DFT results

Task: estimate the r2SCAN+rVV10 result for Rb₃NaAu₂Bi₂ in Pm.
Answer: electron band mass 0.31 mₑ

Q: What does r2SCAN meta-GGA give for BaCa2Al in P4mm?
A: The incompressibility is 20 GPa.

Task: estimate the r2SCAN meta-GGA result for LaPt₃Ge in Cmcm.
Answer: ρ × λ (worst axis) 30.7 ×10⁻¹⁶ Ω m²

Q: What does r2SCAN meta-GGA give for SrSc₂S₃ in P3̄m1?
A: The ρ × λ (worst axis) is 100 ×10⁻¹⁶ Ω m².

Task: estimate the r2SCAN+rVV10 result for CeScH₂Br₄ in P6̄m2.
Answer: atomic volume 21.9 A^3/atom

Task: estimate the r2SCAN+U result for Sr₃LaBiCu₂HgO₁₀ in P1.
Answer: atomic volume 14.2 A^3/atom

Q: What does r2SCAN meta-GGA give for Ti3Ta3Ir2 in R32?
A: The Ti 3d contribution to N(E_F) in states per eV per Ti atom is 0.65, the Ta 5d contribution to N(E_F) in states per eV per Ta atom is 0.54 and the Ir 5d contribution to N(E_F) in states per eV per Ir atom is 0.33.

Q: What does r2SCAN+rVV10 give for AgInSiSe4 in I-4?
A: The atomic volume is 25.4 A^3/atom.